With r²SCAN+rVV10, we obtain for amorphous germanium titanium oxide (Ge0.56Ti0.44O2) (remark: a learned potential made the glass) an electronic dielectric constant εel of 3.64 and an ε(0) of 11.0.

Calculations on a-Se-Sb-As (34 at.% Sb and 20 at.% As, balance Se) with r²SCAN+rVV10 (remark: a learned potential made the glass) yield an electronic dielectric constant εel of 12.1 and an ε(0) of 27.3.

Calculations on amorphous silicon aluminum strontium oxide (Al/(Si+Al+Sr) = 0.15, Sr/(Si+Al+Sr) = 0.12) with r²SCAN+rVV10 (remark: a learned potential made the glass) yield an electronic dielectric constant εel of 2.37 and an ε(0) of 5.77.

Calculations on a-SiAlON (35.3 at.% Si, 4.4 at.% Al, 26.5 at.% O and 33.8 at.% N) with r²SCAN+rVV10 (remark: a learned potential made the glass) yield an electronic dielectric constant εel of 3.31 and an ε(0) of 7.30.

Calculations on amorphous aluminum titanium tellurium oxide (Ti/(Al+Ti+Te) = 0.15, Te/(Al+Ti+Te) = 0.13) with r²SCAN+rVV10 (remark: a learned potential made the glass) yield an electronic dielectric constant εel of 3.48 and an ε(0) of 12.6.

With r²SCAN+rVV10, we obtain for a-IGZO (Zn:In:Ga = 43:33:24) (remark: a learned potential made the glass) an electronic dielectric constant εel of 4.21 and an ε(0) of 14.2.

With r²SCAN+rVV10, we obtain for amorphous Ge25Si8Se53Te14 (remark: a learned potential made the glass) an electronic dielectric constant εel of 7.47 and an ε(0) of 11.1.

With r²SCAN+rVV10, we obtain for amorphous Si72La28 oxide (remark: a learned potential made the glass) an electronic dielectric constant εel of 2.76 and an ε(0) of 8.97.

With r²SCAN+rVV10, we obtain for amorphous Sb13As6Ge6Se75 (remark: a learned potential made the glass) an electronic dielectric constant εel of 8.35 and an ε(0) of 14.1.

Calculations on amorphous In52Ga48 oxide with r²SCAN+rVV10 (remark: a learned potential made the glass) yield an electronic dielectric constant εel of 4.08 and an ε(0) of 14.6.

With r²SCAN+rVV10, we obtain for a-Se-Ge-Sb-Te (22 at.% Ge, 22 at.% Sb and 22 at.% Te, balance Se) (remark: a learned potential made the glass) an electronic dielectric constant εel of 13.5 and an ε(0) of 30.6.

With r²SCAN+rVV10, we obtain for amorphous Sn66W18Ge16 oxide (remark: a learned potential made the glass) an electronic dielectric constant εel of 3.81 and an ε(0) of 11.9.

With r²SCAN+rVV10, we obtain for amorphous tantalum titanium silicon oxide (Ti/(Ta+Ti+Si) = 0.17, Si/(Ta+Ti+Si) = 0.1) (remark: a learned potential made the glass) an electronic dielectric constant εel of 4.25 and an ε(0) of 20.3.

Calculations on amorphous Ti55Hf27Al18 oxide with r²SCAN+rVV10 (remark: a learned potential made the glass) yield an electronic dielectric constant εel of 4.76 and an ε(0) of 21.6.

With r²SCAN+rVV10, we obtain for a-Se-Ge (45 at.% Ge, balance Se) (remark: a learned potential made the glass) an electronic dielectric constant εel of 9.64 and an ε(0) of 18.8.

Calculations on a-SiMgON (28.3 at.% Si, 12.1 at.% Mg, 41.1 at.% O and 18.5 at.% N) with r²SCAN+rVV10 (remark: a learned potential made the glass) yield an electronic dielectric constant εel of 2.93 and an ε(0) of 8.25.

Calculations on amorphous hafnium zirconium lanthanum oxide (Zr/(Hf+Zr+La) = 0.33, La/(Hf+Zr+La) = 0.05) with r²SCAN+rVV10 (remark: a learned potential made the glass) yield an electronic dielectric constant εel of 4.56 and an ε(0) of 23.2.

Calculations on amorphous Hf77Al12Ti11 oxide with r²SCAN+rVV10 (remark: a learned potential made the glass) yield an electronic dielectric constant εel of 4.35 and an ε(0) of 19.0.

With r²SCAN+rVV10, we obtain for amorphous titanium silicon niobium oxide (Si/(Ti+Si+Nb) = 0.31, Nb/(Ti+Si+Nb) = 0.22) (remark: a learned potential made the glass) an electronic dielectric constant εel of 3.94 and an ε(0) of 15.7.

With r²SCAN+rVV10, we obtain for a-Se-Si-Te (40 at.% Si and 8 at.% Te, balance Se) (remark: a learned potential made the glass) an electronic dielectric constant εel of 5.34 and an ε(0) of 7.18.

With r²SCAN+rVV10, we obtain for amorphous Hf71Al29 oxynitride with 49% N (remark: a learned potential made the glass) an electronic dielectric constant εel of 5.44 and an ε(0) of 21.7.

Calculations on a-IGZO (Ga:In:Zn = 41:32:27) with r²SCAN+rVV10 (remark: a learned potential made the glass) yield an electronic dielectric constant εel of 3.96 and an ε(0) of 14.1.

With r²SCAN+rVV10, we obtain for amorphous In-doped ZnO (24 cation % In) (remark: a learned potential made the glass) an electronic dielectric constant εel of 4.53 and an ε(0) of 13.9.

Calculations on amorphous Ti50Hf33Al17 oxide with r²SCAN+rVV10 (remark: a learned potential made the glass) yield an electronic dielectric constant εel of 4.83 and an ε(0) of 23.9.

Calculations on amorphous silicon aluminum phosphorus oxide (Si0.84Al0.1P0.06O1.98) with r²SCAN+rVV10 (remark: a learned potential made the glass; the cells have voids) yield an electronic dielectric constant εel of 2.16 and an ε(0) of 3.96.

With r²SCAN+rVV10, we obtain for a-AlHfON (20.1 at.% Al, 17.1 at.% Hf, 59.7 at.% O and 3.1 at.% N) (remark: a learned potential made the glass) an electronic dielectric constant εel of 3.69 and an ε(0) of 14.5.

Calculations on amorphous tin gallium zinc oxide (Ga/(Sn+Ga+Zn) = 0.32, Zn/(Sn+Ga+Zn) = 0.07) with r²SCAN+rVV10 (remark: a learned potential made the glass) yield an electronic dielectric constant εel of 4.13 and an ε(0) of 13.9.

Calculations on amorphous zinc silicon gallium oxide (Si/(Zn+Si+Ga) = 0.3, Ga/(Zn+Si+Ga) = 0.15) with r²SCAN+rVV10 (remark: a learned potential made the glass) yield an electronic dielectric constant εel of 3.16 and an ε(0) of 9.44.

With r²SCAN+rVV10, we obtain for a-Se-As-Ge (37 at.% As and 24 at.% Ge, balance Se) (remark: a learned potential made the glass) an electronic dielectric constant εel of 9.93 and an ε(0) of 13.4.

With r²SCAN+rVV10, we obtain for amorphous tantalum gallium oxide (Ga/(Ta+Ga) = 0.37) (remark: a learned potential made the glass) an electronic dielectric constant εel of 3.90 and an ε(0) of 14.7.

Calculations on amorphous tantalum bismuth titanium barium oxide (Bi/(Ta+Bi+Ti+Ba) = 0.19, Ti/(Ta+Bi+Ti+Ba) = 0.16, Ba/(Ta+Bi+Ti+Ba) = 0.07) with r²SCAN+rVV10 (remark: a learned potential made the glass) yield an electronic dielectric constant εel of 4.48 and an ε(0) of 24.8.

Calculations on a-Si0.536C0.214N0.25:H (16 at.% H, density 2.093 g/cm³) with r²SCAN+rVV10 (remark: a learned potential made the glass) yield an electronic dielectric constant εel of 5.27 and an ε(0) of 7.84.